Within LC-ωPBE-D3(BJ)/SMD//B3LYP-D4, aqueous-phase Si–Br cleavage through HF attack on a Si(SiH3)3–Br cluster representing silicon after halogen etching (no further explicit waters, etchant at 1 mol/L, direct path with no adduct) (remark: this method missed its lab check; the change with temperature is unreliable) is found to have a log10(k_Eyring/s⁻¹) per bond at 80 °C with 1 mol/L etchant of -12.4.

Si–Cl bond cleavage by OH⁻ in aqueous solution in the Si(OSiH3)2(OH)-Cl cluster model of SiO2 with residual Cl (3 further explicit waters, etchant at 1 mol/L, direct path with no adduct) was studied in ωB97M-V/C-PCM//B3LYP-D4 (remark: this method missed its lab check; the change with temperature is unreliable), where its log10(k_Eyring/s⁻¹) per bond at 80 °C with 1 mol/L etchant equals 6.3.